Calculated properties

According to SevenNet-l3i5 (machine-learned potential), YZn$_2$Ga$_2$ [I4/mmm] has a lowest zone-center optical phonon frequency (negative if imaginary) of 45.59 cm^-1.
According to r²SCAN, gallium(III) selenide [R-3c] has a mean density of states in a window of roughly ±0.2 eV centred on E$_F$ of 0.074 states/eV per atom.
According to GGA-PBEsol, BaSr$_2$MgO [P4/mmm] (remark: doubtful: the cell and its end members may not have kept one structure) has a ΔE$_{mix}$ vs. Pm-3m Ba$_3$MgO and Pm-3m Sr$_3$MgO of -1.991 meV per atom.
At the r²SCAN level, Ag$_6$Al [C2/m] shows a lowest zone-center optical phonon frequency (negative if imaginary) of 61.50 cm^-1.